DFT results

α-cristobalite SiO2(101) terminated by 4.9 non-geminal single silanol groups per nm², reaction O-V(NEtMe)3* + H2O → O-V(NEtMe)2(OH)* + HNEtMe (co-reactant's ligand exchange; following O-H* + V(NEtMe)4 → O-V(NEtMe)3* + HNEtMe; the grafted V is bonded to one O of the surface), 1.63 nm² cell
functional: r²SCAN+rVV10
interatomic distance of the newly created V-O bond in the reaction product: 1.90 angstrom
interatomic distance of the newly created H-O bond in the reaction product: 0.99 angstrom